{"formula": "Cd4SeTe3", "sg": "P3m1", "xc": "PBEsol", "theoretical min. direct gap [eV]": 0.318}